Computed values

## Ti2TaBi (P4/mmm), (110) surface, 9.8 Å film
DFT-r2SCAN results
E_surf: 1.29 J m-2

## CuNb2, (101)-oriented slab, about 8 Å thick, with Li for the outermost Cu
DFT-r2SCAN results
electron work function: 3.24 eV